Computed values

gaseous WOI2 was studied in PBE0-D3(BJ), where its energy of the broken-symmetry singlet relative to the triplet equals 22.2 kJ/mol.
gaseous MoHCl3(PMe3)2 was studied in r2SCAN-D4//PBE0-D3(BJ), where its E(BS singlet) − E(triplet) equals 27.7 kJ mol⁻¹.
Within ωB97M-V//PBE0-D3(BJ), gaseous CoBr is found to have an E(BS singlet) − E(triplet) of 76.9 kJ mol⁻¹.
Within ωB97M(2)//PBE0-D3(BJ), gaseous IrF3 is found to have an E(BS singlet) − E(triplet) of 34.2 kJ mol⁻¹.
Within PBE0-D3(BJ), gaseous MoHCl3(thf)2 (thf: tetrahydrofuran) is found to have an E(BS singlet) − E(triplet) of 44.5 kJ mol⁻¹.
gaseous Ni(iPrCp)2 was studied in ωB97M-V//PBE0-D3(BJ), where its E(BS singlet) − E(triplet) equals 42.4 kJ mol⁻¹.